Simulation summary

formula, symmetry, system, method, remark, energy of formation [eV]
Li2K2SeTe, "P4mm, tetragonal", "neutral selenium on the tellurium site, 48-atom cell, from the pure elements", rev-vdW-DF2, doubtful: it includes the strain energy of another functional's geometry, -0.5